First-principles data

According to DFT-HSE06, a H interstitial defect in wurtzite zinc(II) oxide (P6_3mc) (μ_i = μ_i(pure element) for every species) (remark: not checked against measurements) has a defect formation enthalpy with the Fermi energy at midgap of -0.36 eV, a most stable charge state with the Fermi level at midgap of 1 e and a formation energy at the VBM for charge state +1 of -1.63 eV. According to DFT-PBEsol, diffusion of the interstitial N along the Σ3 (111)[1-10] symmetric tilt grain boundary in CsCl-type RuAl (remark: not checked against measurements) has a segregation energy of the defect from the RuAl lattice interior (negative = trapped at the boundary) of 0.20 eV. According to ωB97M-V/SMD//B3LYP-D4, the first intermediate in the aqueous cleavage of the Si-O bond of SiF3-OSiH3 (a cluster model of SiO2) by HF with H3O⁺ (3 further explicit waters, etchant at 1 mol/L, its parts already together, associative path; at this point: adduct) has a Si–O(leaving group) Wiberg bond index of 0.65, a charge of the central Si in Knizia's intrinsic atomic orbital scheme of 2.06 e and an IAO charge on the leaving O of -0.99 e. According to scalar-relativistic MP2, an isolated neutral Xe–La atom pair (spin treatment: unrestricted, state: lowest found) (remark: unlike r2SCAN's) has a number of excess majority-spin electrons at a distance of 0.8 Å of 1, a number of excess majority-spin electrons at a distance of 0.9 Å of 1, a number of excess majority-spin electrons at a distance of 1.5 Å of 3, a number of excess majority-spin electrons at a distance of 3 Å of 1, a number of excess majority-spin electrons at a distance of 3.25 Å of 1 and a number of excess majority-spin electrons at a distance of 3.5 Å of 1. According to ωB97M-V//PBE0-D3(BJ), the gas-phase reaction Lu(NEtMe)3 → LuH(NEtMe)2 + MeN=CHMe (remark: not checked against measurements) has a reaction enthalpy change, ΔH_rxn (298 K) of 173.1 kJ mol⁻¹, a reaction Gibbs energy, Δ_rG, at T = 298 K and p = 1 bar of 114 kJ mol⁻¹, a reaction Gibbs energy, Δ_rG, at T = 500 K and p = 1 bar of 71 kJ mol⁻¹ and a reaction Gibbs energy, Δ_rG, at T = 700 K and p = 1 bar of 28 kJ mol⁻¹. According to harmonic transition-state theory on r2SCAN+rVV10//rev-vdW-DF2, the reaction CHCHCHCC* → CHCHCC* + CH* on Cu(111) (remark: the same calculation in rev-vdW-DF2 missed its lab check on barriers) has a log10 k_fwd (s⁻¹) at 200 °C of -4.3, a log10 k_fwd (s⁻¹) at 300 °C of -1.3, a log10 k_fwd (s⁻¹) at 400 °C of 0.8 and a log10 of the reverse reaction rate per site in s⁻¹ at unit coverages and 300 °C of 8.0. At the a mean-field microkinetic model on optB88-vdW//rev-vdW-DF2 (worse than guessing on published processes) level, MoSi2 growth on Si-terminated h-MoSi2(10-11) by thermal ALD with sequential MoF5 and SiH4 pulses (doses: 10 Pa for 2 s then 100 Pa for 10 s, with 5 s purges) (remark: this model missed its lab check; some by-products' volatility is assumed; saturation is unsure, as dense layers rebuild the surface; self-limited growth, off the film's composition) shows a net Mo atom uptake per ALD cycle at 100 °C of 1.6 atoms/nm² and a net Si atom uptake per ALD cycle at 100 °C of 0.64 atoms/nm². At the transition-state theory with Eckart tunneling on r2SCAN-D4//ωB97X-D3(BJ) level, the gas-phase oxidative addition RhCl(CO) + HCl → RhHCl2(CO) (remark: the same calculation in ωB97M-V missed its lab check on rates; needs a change of spin, so may be far slower; may be far slower at low pressure; a path in another spin may be far faster) shows a log10(k_∞/cm³ molecule⁻¹ s⁻¹) at 100 °C on the triplet surface of -12.4, a log10(k_∞/cm³ molecule⁻¹ s⁻¹) at 200 °C on the triplet surface of -12.2, a log10(k_∞/cm³ molecule⁻¹ s⁻¹) at 300 °C on the triplet surface of -12.1 and a log10(k_∞/cm³ molecule⁻¹ s⁻¹) at 400 °C on the triplet surface of -11.9.